DFT results

crystal  symmetry  system  method  remark  defect formation energy E^f for a mid-gap Fermi level [eV]
Ba3Al(BO3)3  R-3  Mg on Al's site, site 3a at 0 0 0, in the growth that favours it most  r²SCAN with HSE06 band edges  further charges may be stable  -0.84
half-Heusler ZrRhSb  -  Sn_Sb, in the growth regime where the defect forms most readily  r²SCAN with HSE06 band edges  -  -0.46
CdBeTe2  #122  Te_i, in the growth regime where the defect forms most readily  r²SCAN+rVV10 with HSE06 band edges  -  2.62
cubic perovskite CsCaF3  #221  Y_Ca, in the growth regime where the defect forms most readily  r²SCAN with HSE06 band edges  further charges may be stable  -2.61
mullite-type Bi2Al4O9  -  Bi_i, in the growth regime where the defect forms most readily  r²SCAN with HSE06 band edges  further charges may be stable  4.37
Sr8PtSi2O14  #5  Va_O, Wyckoff 4c, x = 0.04, y = 0.5, z = 0.76, in the chemical potential limit that most favors the defect  r²SCAN with HSE06 band edges  further charges may be stable  1.49
MgZnSe2  I-42d  Al on Mg's site, in the growth that favours it most  r²SCAN+rVV10 with HSE06 band edges  -  -0.33
ZrSnS3  #62  Zr_i, in the growth regime where the defect forms most readily  r²SCAN+rVV10 with HSE06 band edges  further charges may be stable  1.18
GaAlTe3  #9  Fe_Ga, in the growth regime where the defect forms most readily  r²SCAN+rVV10 with HSE06 band edges  -  0.39
3R-WS2  -  Cl_S, Wyckoff position 3a at (0, 0, 0.42), chemical potentials most favourable to the defect  r²SCAN+rVV10 with HSE06 band edges  -  1.26
wurtzite CdSe  -  Cd_i, in the growth regime where the defect forms most readily  r²SCAN+rVV10 with HSE06 band edges  further charges may be stable  0.58
cubic BaF2  -  H_i, in the growth regime where the defect forms most readily  r²SCAN with HSE06 band edges  -  1.34